Formula & Space group & Functional & Result \\
\hline
Bi$_2$O$_6$Te & Cmce & a calculation of effective masses (r²SCAN on HSE06's structure, without spin-orbit coupling) & hole effective mass in the lightest direction 1.43 m_0; maximum eigenvalue of the hole effective-mass tensor 5.44 m_0; splitting between the top two valence bands at the VBM 0.60 eV; minimum energy separation to the next conduction band for states near the CBM 1.52 eV; smallest separation ΔE$_{min}$ to the next band for near-edge hole states 0.13 eV; absolute CBM offset between spin channels 0.00 eV \\
alpha-BrNZr & - & r²SCAN+D4 & hole effective mass in the lightest direction 0.41 m_0; maximum eigenvalue of the hole effective-mass tensor 14.76 m_0; splitting between the top two valence bands at the VBM 0.50 eV; average in-plane m$_h$* 0.57 m_0 \\
H$_2$SSi$_3$ & C2/m & a calculation of effective masses (r²SCAN on HSE06+D3's structure, without spin-orbit coupling) & hole effective mass in the lightest direction 0.15 m_0; maximum eigenvalue of the hole effective-mass tensor 2.43 m_0; splitting between the top two valence bands at the VBM 1.28 eV; minimum energy separation to the next conduction band for states near the CBM 0.09 eV; smallest separation ΔE$_{min}$ to the next band for near-edge hole states 1.15 eV \\
Ba$_2$O$_6$SbTa & R3 & a calculation of effective masses (r²SCAN on HSE06's structure, without spin-orbit coupling) & hole effective mass in the lightest direction 0.75 m_0; maximum eigenvalue of the hole effective-mass tensor 1.01 m_0; splitting between the top two valence bands at the VBM 1.95 eV; minimum energy separation to the next conduction band for states near the CBM 0.24 eV; smallest separation ΔE$_{min}$ to the next band for near-edge hole states 1.80 eV \\
WS4 & C2 & r²SCAN+D4 & hole effective mass in the lightest direction 1.10 m_0; maximum eigenvalue of the hole effective-mass tensor 23.84 m_0; splitting between the top two valence bands at the VBM 0.34 eV; avg. intralayer electron eff. mass 0.31 m_0 \\
potassium copper oxide (KCuO) & Cmcm & a calculation of effective masses (r²SCAN on HSE06's structure, without spin-orbit coupling) & hole effective mass in the lightest direction 0.34 m_0; splitting between the top two valence bands at the VBM 0.30 eV; minimum energy separation to the next conduction band for states near the CBM 0.53 eV; smallest separation ΔE$_{min}$ to the next band for near-edge hole states 0.21 eV \\
zinc gallium tin phosphide (ZnGaSnP$_3$) & Cm & a calculation of effective masses (r²SCAN on HSE06's structure, without spin-orbit coupling) & hole effective mass in the lightest direction 0.17 m_0; maximum eigenvalue of the hole effective-mass tensor 3.13 m_0; splitting between the top two valence bands at the VBM 0.10 eV; minimum energy separation to the next conduction band for states near the CBM 0.25 eV; smallest separation ΔE$_{min}$ to the next band for near-edge hole states 0.07 eV; r2SCAN mean effective mass m* of the heavier carrier type 0.36 m_0 \\
potassium oxide (K$_2$O$_2$) & Cmce & a calculation of effective masses (r²SCAN on HSE06's structure, without spin-orbit coupling) & hole effective mass in the lightest direction 6.25 m_0; maximum eigenvalue of the hole effective-mass tensor 11.62 m_0; splitting between the top two valence bands at the VBM 0.03 eV; minimum energy separation to the next conduction band for states near the CBM 1.06 eV; smallest separation ΔE$_{min}$ to the next band for near-edge hole states 0.00 eV \\
P$_2$S$_6$Sn & R3 & a calculation of effective masses (r²SCAN on HSE06's structure, without spin-orbit coupling) & hole effective mass in the lightest direction 0.97 m_0; splitting between the top two valence bands at the VBM 0.09 eV; minimum energy separation to the next conduction band for states near the CBM 2.24 eV; smallest separation ΔE$_{min}$ to the next band for near-edge hole states 0.04 eV; r2SCAN mean effective mass m* of the heavier carrier type 1.46 m_0 \\
antiperovskite AsMg$_3$N & - & a calculation of effective masses (r²SCAN on HSE06's structure, without spin-orbit coupling) & hole effective mass in the lightest direction 0.60 m_0; maximum eigenvalue of the hole effective-mass tensor 0.60 m_0; splitting between the top two valence bands at the VBM 0.00 eV; minimum energy separation to the next conduction band for states near the CBM 0.00 eV; smallest separation ΔE$_{min}$ to the next band for near-edge hole states 0.00 eV; r2SCAN mean effective mass m* of the heavier carrier type 0.60 m_0 \\
magnesium gallium nitride (MgGa$_4$N$_4$) & R$\bar{3}$m & a calculation of effective masses (r²SCAN on HSE06's structure, without spin-orbit coupling) & hole effective mass in the lightest direction 1.63 m_0; maximum eigenvalue of the hole effective-mass tensor 3.98 m_0; splitting between the top two valence bands at the VBM 2.83 eV; minimum energy separation to the next conduction band for states near the CBM 1.43 eV; smallest separation ΔE$_{min}$ to the next band for near-edge hole states 2.54 eV \\
ordered Mg$_{0.5}$Zn$_{0.5}$O & P4/mmm & a calculation of effective masses (r²SCAN on HSE06's structure, without spin-orbit coupling) & hole effective mass in the lightest direction 0.49 m_0; maximum eigenvalue of the hole effective-mass tensor 1.66 m_0; splitting between the top two valence bands at the VBM 0.14 eV; minimum energy separation to the next conduction band for states near the CBM 5.00 eV; smallest separation ΔE$_{min}$ to the next band for near-edge hole states 0.09 eV \\
gallium tin tantalum oxide (GaSn$_2$TaO$_6$) & R3 & a calculation of effective masses (r²SCAN on HSE06's structure, without spin-orbit coupling) & hole effective mass in the lightest direction 0.43 m_0; maximum eigenvalue of the hole effective-mass tensor 0.82 m_0; splitting between the top two valence bands at the VBM 1.86 eV; minimum energy separation to the next conduction band for states near the CBM 0.10 eV; smallest separation ΔE$_{min}$ to the next band for near-edge hole states 1.75 eV; absolute CBM offset between spin channels 0.00 eV \\
rock-salt SrS & Fm-3m & a calculation of effective masses (r²SCAN on HSE06+D3's structure, without spin-orbit coupling) & hole effective mass in the lightest direction 0.88 m_0; maximum eigenvalue of the hole effective-mass tensor 0.88 m_0; splitting between the top two valence bands at the VBM 0.00 eV; minimum energy separation to the next conduction band for states near the CBM 4.08 eV; smallest separation ΔE$_{min}$ to the next band for near-edge hole states 0.00 eV \\
AuK$_3$O$_4$S & P$\bar{4}$3m & r²SCAN+rVV10 & hole effective mass in the lightest direction 0.83 m_0; maximum eigenvalue of the hole effective-mass tensor 0.83 m_0; m*$_{DOS}$,h 0.78 m_0; splitting between the top two valence bands at the VBM 0.53 eV; smallest separation ΔE$_{min}$ to the next band for near-edge hole states 0.44 eV; splitting between the spin-up and spin-down valence band maxima 0.00 eV \\
LuCuS2 & Pnma & a calculation of effective masses (r²SCAN on HSE06's structure, without spin-orbit coupling) & hole effective mass in the lightest direction 0.97 m_0; maximum eigenvalue of the hole effective-mass tensor 1.91 m_0; splitting between the top two valence bands at the VBM 0.01 eV; minimum energy separation to the next conduction band for states near the CBM 0.00 eV; smallest separation ΔE$_{min}$ to the next band for near-edge hole states 0.00 eV; r2SCAN mean effective mass m* of the heavier carrier type 1.39 m_0 \\
Cd$_2$O$_6$TeZn & R3 & a calculation of effective masses (r²SCAN on HSE06's structure, without spin-orbit coupling) & hole effective mass in the lightest direction 4.02 m_0; maximum eigenvalue of the hole effective-mass tensor 8.71 m_0; splitting between the top two valence bands at the VBM 0.10 eV; minimum energy separation to the next conduction band for states near the CBM 4.19 eV; smallest separation ΔE$_{min}$ to the next band for near-edge hole states 0.00 eV \\
cubic perovskite O$_3$RbTa & - & a calculation of effective masses (r²SCAN on HSE06's structure, without spin-orbit coupling) & hole effective mass in the lightest direction 2.09 m_0; maximum eigenvalue of the hole effective-mass tensor 2.09 m_0; splitting between the top two valence bands at the VBM 0.00 eV; minimum energy separation to the next conduction band for states near the CBM 0.00 eV; smallest separation ΔE$_{min}$ to the next band for near-edge hole states 0.00 eV \\
O$_6$Pb$_2$SbSc & P312 & a calculation of effective masses (r²SCAN on HSE06's structure, without spin-orbit coupling) & hole effective mass in the lightest direction 0.93 m_0; maximum eigenvalue of the hole effective-mass tensor 1.48 m_0; splitting between the top two valence bands at the VBM 0.73 eV; minimum energy separation to the next conduction band for states near the CBM 1.31 eV; smallest separation ΔE$_{min}$ to the next band for near-edge hole states 0.63 eV \\